Ba3Pb2(BO3)3Br in C2221 / r2SCAN / average volume per atom: 16.9 Å³ per atom
Pb<sub>3</sub>(B<sub>3</sub>O<sub>7</sub>)(NO<sub>3</sub>) in Pnma / r2SCAN shifted to the HSE06 gap / long-wavelength refractive index: 1.88 / clamped-ion dielectric permittivity ε(∞): 3.55 / refractive index at a wavelength of 589 nm: 1.92 / birefringence Δn at long wavelengths: 0.132 / refractive-index anisotropy at 589 nm: 0.145 / Abbe number V<sub>d</sub>: 31
BaBiTeO<sub>6</sub> in P312 / r2SCAN / d<sub>NN</sub>(Te–O): 1.94 Å / d<sub>NN</sub>(Bi–O): 2.24 Å / d<sub>NN</sub>(Ba–O): 2.73 Å
Th(C<sub>2</sub>O<sub>4</sub>)<sub>2</sub>·2H<sub>2</sub>O in C2/c / r2SCAN+rVV10 / second-order elastic constant C<sub>46</sub>: 4.0 GPa